Q: What does PBEsol give for C substituting for O (3-fold site) in PdAgO3 (space group Cmmm) (1 in 18)?
A: The density of states within about 0.4 eV of the Fermi energy is 0.356 states/eV per atom.

Q: What does PBEsol give for a substitutional cobalt impurity at the chromium site (site 2 of 2) in TiCrN$_2$ (space group P$\bar{3}$m1) (1 out of 12) (remark: not the ground state)?
A: The density of states within about 0.4 eV of the Fermi energy is 0.618 states/eV per atom, the DOS spin polarization near E$_F$ is 34.77 %, the total magnetic moment per cell is 27.1 Bohr magnetons and the maximum local spin moment is 2.130 Bohr magnetons.

Task: estimate the HSEsol result for a substitutional titanium impurity at the zirconium site (site 3 of 5) in Zr$_{12}$PdIn$_3$ (space group P4/mmm) (4.17% Ti doping) (remark: doubtful: the cells may differ in a second way, such as a distortion that only some of them made, so their differences needn't come from the stated change).
Answer: density of states within about 0.4 eV of the Fermi energy 0.777 states/eV per atom

Task: estimate the HSE06+D3(BJ) result for a neutral sulfur interstitial in TaW$_3$S$_2$Se$_6$ (space group P$\bar{6}$m2) (48-atom simulation cell).
Answer: density of states within about 0.4 eV of the Fermi energy 0.146 states/eV per atom

Task: estimate the PBEsol result for Ti$_{13}$Co$_2$ (space group P$\bar{1}$).
Answer: density of states within about 0.4 eV of the Fermi energy 1.267 states/eV per atom

Q: What does optB88-vdW give for Nb$_2$CuAl$_3$ (space group P6$_3$/mmc)?
A: The density of states within about 0.4 eV of the Fermi energy is 0.375 states/eV per atom.

Q: What does HSE06 give for Ta$_8$Nb$_3$ (space group C2/m)?
A: The density of states within about 0.4 eV of the Fermi energy is 1.120 states/eV per atom.

Q: What does PBEsol give for La$_4$Ni$_3$PdZn$_2$ (space group Cm)?
A: The density of states within about 0.4 eV of the Fermi energy is 0.788 states/eV per atom, the G$_H$ is 22.53 GPa, the Hill-averaged Young's modulus is 61.88 GPa, the max. Γ phonon freq. (computed cell) is 193.2 cm-1, the excess enthalpy over a mechanical mixture of Immm La$_2$Ni$_2$Zn and Immm La$_2$Pd$_2$Zn is 3.927 meV per atom and the VRH Poisson's ratio is 0.374.